Simulation summary

NbAg7S6 (space group P1)
functional: r2SCAN shifted to the HSE06 gap
theoretical blueshift of the absorption onset from the bandgap: 0.26 eV
threshold energy for direct absorption of 10 per micrometer: 2.43 eV
direct contribution to the absorption coefficient at 589 nm: 1.8 per μm
ideal PCE at 0.5 μm absorber thickness (direct transitions only): 19.0 %

MgLa2N2Cl2 (space group I4/mmm)
functional: r2SCAN shifted to the HSE06 gap
theoretical blueshift of the absorption onset from the bandgap: 1.18 eV
threshold energy for direct absorption of 10 per micrometer: 3.56 eV
direct contribution to the absorption coefficient at 589 nm: 0.00 per μm
ideal PCE at 0.5 μm absorber thickness (direct transitions only): 5.1 %

InAuLa2Te5 (space group Cmc21)
functional: r2SCAN+rVV10 shifted to the HSE06 gap
theoretical blueshift of the absorption onset from the bandgap: 0.16 eV
threshold energy for direct absorption of 10 per micrometer: 1.66 eV
direct contribution to the absorption coefficient at 589 nm: 23 per μm
ideal PCE at 0.5 μm absorber thickness (direct transitions only): 22.8 %

IrPSe (space group P21/c)
functional: r2SCAN shifted to the HSE06 gap
theoretical blueshift of the absorption onset from the bandgap: 0.43 eV
threshold energy for direct absorption of 10 per micrometer: 2.46 eV
direct contribution to the absorption coefficient at 589 nm: 0.00 per μm
ideal PCE at 0.5 μm absorber thickness (direct transitions only): 13.5 %

Ag2K3CsAs2 (space group Pm)
functional: r2SCAN+rVV10 shifted to the HSE06 gap
theoretical blueshift of the absorption onset from the bandgap: 0.30 eV
threshold energy for direct absorption of 10 per micrometer: 2.38 eV
direct contribution to the absorption coefficient at 589 nm: 3.9 per μm
ideal PCE at 0.5 μm absorber thickness (direct transitions only): 20.9 %

YLi2NaSb2 (space group P-3m1)
functional: r2SCAN shifted to the HSE06 gap
theoretical blueshift of the absorption onset from the bandgap: 0.99 eV
threshold energy for direct absorption of 10 per micrometer: 1.69 eV
direct contribution to the absorption coefficient at 589 nm: 25 per μm
ideal PCE at 0.5 μm absorber thickness (direct transitions only): 3.4 %

MoWSe2S2 (space group P-6m2)
functional: r2SCAN+rVV10 shifted to the HSE06 gap
theoretical blueshift of the absorption onset from the bandgap: 0.75 eV
threshold energy for direct absorption of 10 per micrometer: 2.13 eV
ideal PCE at 0.5 μm absorber thickness (direct transitions only): 13.9 %

GdTlSe2 (space group R-3m)
functional: r2SCAN+rVV10 shifted to the HSE06 gap
theoretical blueshift of the absorption onset from the bandgap: 0.91 eV
threshold energy for direct absorption of 10 per micrometer: 3.18 eV
direct contribution to the absorption coefficient at 589 nm: 0.029 per μm
ideal PCE at 0.5 μm absorber thickness (direct transitions only): 7.9 %